First-principles data

compound & symmetry & functional & remark & formation enthalpy [eV atom⁻¹] \\
\hline
triclinic Y2AlInBr8 & P-1 & optB86b-vdW & doubtful: it includes the strain energy of another functional's geometry & -1.66 \\
Zr2MoAg & P4/mmm & DFT-HSE06 & - & -0.07 \\
monoclinic CaNbSbO6 & Cm & MACE-MPA-0+D3(BJ) (machine-learned potential) & - & -2.48 \\
orthorhombic ZnSnO3 & Amm2 & DFT-PBEsol & - & -1.35 \\
tetragonal LaTi2Zn & P4mm & DFT-PBEsol & - & 0.02 \\
tetragonal In4P2AsSb & I-4 & PBEsol+D3 & doubtful: it includes the strain energy of another functional's geometry & -0.15 \\
tetragonal Ca2La4Sn2CN & I4/mmm & optB86b-vdW & doubtful: it includes the strain energy of another functional's geometry & -0.83 \\
monoclinic La3Tl3SeS2Te3 & Cm & rVV10 & doubtful: it includes the strain energy of another functional's geometry & -1.35 \\
monoclinic Cu2ZnSiSTe3 & Cm & DFT-HSE06 & - & -0.38 \\
tetragonal ZrTa3Nb4 & P4/mmm & DFT-r2SCAN & - & 0.05 \\
hexagonal Mo3N & P6_322 & DFT-PBEsol & - & -0.30 \\
Y2Pd2Ge & Immm & SCAN & doubtful: it includes the strain energy of another functional's geometry & -1.01 \\
cubic Ca2AuGa & Fm-3m & SCAN & - & -0.71 \\
Ca2PdPtGe6 & Amm2 & DFT-r2SCAN & - & -0.54 \\
rhombohedral Rb2FeRuO6 & R3m & rMS-RPBEl & doubtful: it includes the strain energy of another functional's geometry & -1.06 \\
AgCNSe & Pnnm & DFT-HSE06 & - & 0.25 \\